DFT results

## amorphous HfO2 surface at a coverage of 6.7 OH per nm², surface Hf atom (bonded to 6 O, and to Cl of the adsorbate; 1.3 Å below the adsorbate-free surface's top heavy atom) beside reacted SiMe2Cl2 (split into C2H6ClSi (on O) and Cl (on Hf)), coverage 0.84 per nm²
HSE06 ΔSCF on r2SCAN+rVV10 geometries results
remark: its lab check passed, but had no case like this; one small patch, and a learned potential made the glass; its calibration, in a metal, may not carry over; other products may be lower; less sure for a transition metal in a compound
core-level Hf 4f7/2 binding energy (from the vacuum level of the adsorbate-free surface, calibrated to one measured line): 21.44 eV